Computed values

| Formula | Symmetry | System | Theory | Remark | E_surf [J/m2] | measured |
|---|---|---|---|---|---|---|
| hexagonal MoP (molybdenum phosphide) | P-6m2 | (11-20) slab, 6.4 Å film | DFT (PBE) | doubtful: it includes the strain energy of another functional's geometry | 2.33 | - |
| famatinite-type Cu3SbSe4 | - | (100) slab, 8.4 Å film | DFT (PBEsol) | - | 0.62 | - |
| Zn5SSe4 | R3m | (11-20) surface, 6.0 Å film | PET-OMat-S (machine-learned potential) | - | 0.34 | - |
| fcc Fe | Fm-3m | (001) surface, 7.0 Å film | PET-OMat-S (machine-learned potential) | not the ground state | 2.50 | Fe (γ, Fm-3m): mean surface energy 2.15 J/m² (high temperature, near melting point) |
| marcasite-type iron diselenide | Pnnm | (010) slab, 17.4 Å film | PET-OMat-S (machine-learned potential) | - | 0.83 | - |
| rhombohedral PbCdTe2 | R-3m | (11-20) slab, 4.5 Å film | r²SCAN+rVV10 | - | 0.29 | - |
| rhombohedral Cd4ZnTe5 | R3m | (11-20) slab, 9.1 Å film | PET-OMAD-S (machine-learned potential) | - | 0.25 | - |
| orthorhombic PdAuSn8 | C222 | (010) slab, 17.4 Å film | DFT (PBEsol) | - | 0.47 | - |
| orthorhombic TaW2 | Fmmm | (001) slab, 13.6 Å film | PW91 | doubtful: it includes the strain energy of another functional's geometry | 3.29 | - |
| Cs2NaBr3 | P-3m1 | (11-20) surface, 9.5 Å film | DFT (PBEsol) | - | 0.14 | - |
| CuPt-ordered InGaAs2 | R3m | (11-20) slab, 6.3 Å film | DFT (LDA) | doubtful: it includes the strain energy of another functional's geometry | 0.71 | - |
| t-tellurium | - | (0001) slab, 10.0 Å film | DFT (PBE) | doubtful: it includes the strain energy of another functional's geometry | 0.40 | - |
| alpha-cadmium sulphate | Pmn21 | (100) slab, 9.9 Å film | DFT (PBEsol) | doubtful: it includes the strain energy of another functional's geometry | 0.52 | - |
| rhombohedral BiSb (bismuth antimonide) | R3m | (11-20) slab, 8.8 Å film | DFT (PBEsol) | doubtful: it includes the strain energy of another functional's geometry | 0.41 | - |
| trigonal CrMnTe2 | P-3m1 | (11-20) slab, 4.1 Å film | PET-OMat-S (machine-learned potential) | - | 0.24 | - |
| Al4PAs2Sb | Cm | (010) surface, 4.1 Å film | DFT (PBEsol) | - | 0.62 | - |
| chalcopyrite beryllium silicon nitride | I-42d | (110) slab, 7.2 Å film | RPBE | doubtful: it includes the strain energy of another functional's geometry | 2.23 | - |
| cotunnite-type barium hydride | - | (100) slab, 9.9 Å film | DFT (PBEsol) | - | 0.44 | - |
| rhombohedral ScIn2GaN4 | R-3m | (11-20) slab, 6.4 Å film | SevenNet-l3i5+D3(BJ) (machine-learned potential) | - | 1.64 | - |
| monoclinic TaMnGe4 | C2/m | (100) slab, 12.2 Å film | DFT (LDA) | - | 1.28 | - |
| orthorhombic LaBi2 | Cmce | (110) slab, 6.9 Å film | vdW-DF-cx | doubtful: it includes the strain energy of another functional's geometry | 0.83 | - |
| MnP-type nickel monosilicide | Pnma | (001) slab, 8.4 Å film | DFT (LDA) | doubtful: it includes the strain energy of another functional's geometry | 2.39 | - |
| 9R Li | R-3m | (11-20) surface, 6.1 Å film | DFT (PBEsol) | - | 0.50 | - |
| rhombohedral Ti2CN | R-3m | (10-10) slab, 5.2 Å film | DFT (r2SCAN) | doubtful: it includes the strain energy of another functional's geometry | 3.85 | - |